We ran mBJ on Sn$_{2}$Ge$_{2}$SSe$_{3}$ (Pm, No. 6) (+3.6% shear strain between [010] and [001]) and found that its mean electron mass is 0.24 m_e.
We ran SCAN on SrAl$_{2}$ZrO$_{6}$ (P4/mmm, No. 123) and found that its mean electron mass is 0.64 m_e.
We ran DFT (PBE) on a free-standing 2D crystal of GeCrTe$_{3}$ and found that its mean electron mass is 0.63 m_e.
We ran DFT (PBEsol) on Pb2ZrSnO6 (P4/mmm) and found that its mean electron mass is 0.29 m_e.
We ran DFT (PBEsol) on beta-Zn$_{2}$V$_{2}$O$_{7}$ (C2/m, No. 12) and found that its mean electron mass is 1.34 m_e.
Measurements on ZnSe (F-43m) find an electron mass of 0.17 m_e (zincblende, 300 K, density-of-states). When zinc blende ZnSe is calculated with GLLB-SC, the mean electron mass is 0.12 m_e.
We ran DFT (PBEsol) on HfSi5N8 (R-3m) (on the lattice of GeSi5N8) and found that its mean electron mass is 0.43 m_e.
We ran DFT (PBE) on ScAl$_{4}$BN$_{6}$ (P3m1, No. 156) and found that its mean electron mass is 1.37 m_e.